{"compound": "CaAgGeSi2", "space_group": "I4mm", "method": "MS2", "DOS within ~0.2 eV of EF [states/eV per atom]": 0.222}
{"compound": "Sr3Ca3SnS8", "space_group": "R-3m", "system": "+3% strain applied along the [11-20] axis", "method": "r2SCAN", "theoretical lowest direct band-gap energy E_dir [eV]": 1.432}
{"compound": "Ga2Te5", "space_group": "I4/m", "system": "+0.75% strain applied along the [100] axis", "method": "r2SCAN", "E_strain [meV per atom]": 0.201, "longitudinal stress in uniaxial tension (+) or compression (−) [GPa]": 0.271}
{"compound": "CaTiO3", "space_group": "R-3", "method": "RPA@r2SCAN", "formation enthalpy [eV/atom]": -3.32, "experiment": "CaTiO3 (perovskite, orthorhombic, Pnma): formation enthalpy -1661 kJ/mol (298 K)"}
{"compound": "GeC2O4", "space_group": "C2/c", "method": "HLE17", "remark": "doubtful", "electron effective mass [m0]": 4.65}
{"compound": "SrAuO2", "space_group": "C2/m", "method": "r2SCAN", "static dielectric constant": 13.8}
{"compound": "KAlSeTe", "space_group": "I212121", "system": "+2.4% uniaxial strain along [010]", "method": "r2SCAN", "minimum optical phonon frequency ω_min at the Γ point (imaginary modes negative) [cm^-1]": 43.07, "mean high-frequency relative permittivity": 4.660, "polarization-averaged long-wavelength refractive index": 2.159}
{"compound": "YGaTe3", "space_group": "Cmc2_1", "method": "HSE06+D3(BJ)", "remark": "without LO-TO splitting", "ω_max(Γ) [cm^-1]": 235}
{"compound": "Hf3ZrC", "space_group": "Pm-3m", "method": "MACE-MPA-0 (machine-learned potential)", "formation enthalpy [eV/atom]": -0.30}
{"compound": "GaAlPSb", "space_group": "P222_1", "method": "HSE06", "highest Gamma-point phonon wavenumber of the calculated cell [cm^-1]": 389.6}
{"compound": "AgCu2PS4", "space_group": "Pmn21", "system": "+2.4% uniaxial strain along [010], other dimensions held", "method": "r2SCAN", "theoretical lowest direct band-gap energy E_dir [eV]": 1.547}
{"compound": "PdAgZn", "space_group": "I4mm", "method": "PET-OMAD-S (machine-learned potential)", "bulk modulus K [GPa]": 135}